DFT results

compound  space group  system  theory  remark  E_f − E_f,min for H sites, Al-rich limit bounded by zero native defect formation energy [eV]  E_f − E_f,min for H sites, Zr-rich limit bounded by zero native defect formation energy [eV]  E_f − E_f,min for H sites at mid-range chemical potentials [eV]
Al3 Zr1  I4/mmm, tetragonal  H substituting for Al in an off-center position, Al sublattice 4d, Strukturbericht D0_23  GGA-PBEsol  not checked against measurements  2.16  1.29  1.72